We ran RPBE on Cu2S3O12 (R-3) and found that its calculated largest gap near EF is 5.080 eV and its calculated energy separation between the highest filled and lowest empty states is 0.018 eV.
We ran PW91 on N_{O} (site 1 of 3) in ordered Ba0.5Sr0.5TaO3 (P4/mmm, No. 123) (16.7% N doping) (remark: doubtful) and found that its density of states within about 0.4 eV of the Fermi energy is 0.194 states/eV per atom.
When ordered Ge0.5Sn0.5O2 (C2, No. 5) is calculated with PBEsol, the formation energy from the elements is -1.47 eV per atom.
When the (100) surface of Hg3SeTe2 (I-4m2) (6.8 Å film) is calculated with r2SCAN, the surface energy σ is 0.18 J/m^2.